Calculated properties

Calculations on an O atom (bonded to 2 In, 1 Ga and 1 Zn; 3.25 Å from the defect) at interstitial H (charge -1; as a hydroxyl; nearest metals Ga at 2.5 Å, Ga at 2.6 Å, Ga at 2.6 Å, In at 2.7 Å and Ga at 3.4 Å) in amorphous mixed oxide of indium, gallium and zinc in the atomic proportions 1:2:1 with r²SCAN (remark: not checked against measurements; a learned potential made the glass; metals trap two of the electrons, and in HSE06 such forms are almost never as stable as charge +1; includes a lasting rearrangement of the glass; without the cell's charged background, about 0.2 eV higher per unit of positive charge; with the core hole its sign may differ) yield an initial-state O 1s binding-energy shift (relative to its element's mean in the defect-free film) of 0.25 eV and an initial-state O 1s binding-energy shift (relative to the same atom without the defect) of 0.00 eV. Calculations on an O atom (bonded to 1 Ga and 3 Zn; 3.02 Å from the defect) at an O vacancy (charge 0; the missing O was bonded to 4 Zn; nearest metals Zn at 1.6 Å, Zn at 1.7 Å, Zn at 1.8 Å, Zn at 1.9 Å and Zn at 2.7 Å) in amorphous In-Ga-Zn oxide (In:Ga:Zn = 1:3:6) with r²SCAN (remark: not checked against measurements; a learned potential made the glass; with the core hole its sign may differ) yield an initial-state O 1s binding-energy shift (relative to its element's mean in the defect-free film) of 0.06 eV and an initial-state O 1s binding-energy shift (relative to the same atom without the defect) of -0.03 eV. With r²SCAN, we obtain for an O atom (bonded to 3 In; 2.27 Å from the defect) at interstitial H (charge +1; as a hydroxyl; nearest metals In at 2.4 Å, In at 2.6 Å, Ga at 2.9 Å, In at 3.0 Å and Ga at 3.1 Å) in amorphous InGaZnO4 (remark: not checked against measurements; a learned potential made the glass; without the cell's charged background, about 0.2 eV higher per unit of positive charge; with the core hole its sign may differ) an initial-state O 1s binding-energy shift (relative to its element's mean in the defect-free film) of -0.19 eV and an initial-state O 1s binding-energy shift (relative to the same atom without the defect) of 0.24 eV. Calculations on an O atom (bonded to 3 In and 1 Zn; 2.43 Å from the defect) at interstitial H (charge +1; as a hydroxyl; nearest metals In at 2.6 Å, In at 2.7 Å, In at 2.8 Å, Ga at 2.8 Å and In at 2.9 Å) in amorphous mixed oxide of indium, gallium and zinc in the atomic proportions 3:1:2 with r²SCAN (remark: not checked against measurements; a learned potential made the glass; without the cell's charged background, about 0.2 eV higher per unit of positive charge; with the core hole its sign may differ) yield an initial-state O 1s binding-energy shift (relative to its element's mean in the defect-free film) of 0.10 eV and an initial-state O 1s binding-energy shift (relative to the same atom without the defect) of 0.17 eV. Calculations on an O atom (bonded to 1 In and 2 Zn; 2.75 Å from the defect) at interstitial H (charge -1; as H on metal; nearest metals In at 1.8 Å, Zn at 2.0 Å, In at 2.8 Å, In at 2.9 Å and Ga at 2.9 Å) in amorphous mixed oxide of indium, gallium and zinc in the atomic proportions 2:1:1 with r²SCAN (remark: not checked against measurements; a learned potential made the glass; usually not the lowest form at this charge; without the cell's charged background, about 0.2 eV higher per unit of positive charge; with the core hole its sign may differ) yield an initial-state O 1s binding-energy shift (relative to its element's mean in the defect-free film) of -0.42 eV and an initial-state O 1s binding-energy shift (relative to the same atom without the defect) of 0.05 eV. Calculations on an O atom (bonded to 2 In, 1 Ga and 1 Zn; to 2 In and 1 Ga without the defect; 3.89 Å from the defect) at interstitial H (charge +1; as a hydroxyl; nearest metals Zn at 2.4 Å, Zn at 2.4 Å, In at 2.7 Å, In at 3.4 Å and Ga at 3.5 Å) in amorphous mixed oxide of indium, gallium and zinc in the atomic proportions 2:2:1 with r²SCAN (remark: not checked against measurements; a learned potential made the glass; without the cell's charged background, about 0.2 eV higher per unit of positive charge; with the core hole its sign may differ) yield an initial-state O 1s binding-energy shift (relative to its element's mean in the defect-free film) of -0.12 eV and an initial-state O 1s binding-energy shift (relative to the same atom without the defect) of 0.29 eV. With r²SCAN, we obtain for an O atom (bonded to 1 Ga and 3 Zn; 3.39 Å from the defect) at an O vacancy (charge +2; the missing O was bonded to 4 Zn; nearest metals Zn at 2.2 Å, Zn at 2.6 Å, Zn at 3.0 Å, Ga at 3.1 Å and Zn at 3.2 Å) in amorphous gallium zinc oxide with an atomic Ga:Zn ratio of 1:2 (remark: not checked against measurements; a learned potential made the glass; without the cell's charged background, about 0.2 eV higher per unit of positive charge; with the core hole its sign may differ) an initial-state O 1s binding-energy shift (relative to its element's mean in the defect-free film) of -0.06 eV and an initial-state O 1s binding-energy shift (relative to the same atom without the defect) of 0.08 eV.